Computed values

formula & system & method & remark & result \\
\hline
bare Cu(111) & O atom (in CO; bonded to C) of the adsorbed product of the step CoCp(CO)2 → Co(C5H5)(CO)* + CO*, coverage 1.14 per nm² & r2SCAN+rVV10 & not fully relaxed in its magnetic state; the product may have lower forms & bond length O-C 1.17 Å; height above the adsorbate-free surface's top heavy atom 2.6 Å \\
interstitial hydrogen near the interfaces of Si₃N₄ with the two polar faces of GaN & a-Si₃N₄/GaN(0001) (Ga face) interface 1, 5.0 Å into the a-Si₃N₄, 1 N bonded at q = +1, 1 Si bonded at q = -1 & HISS & one site in one model; its depth differs with its charge; the same calculation in HSE06 missed its lab check & effective correlation energy U (charge 0) -3.48 eV \\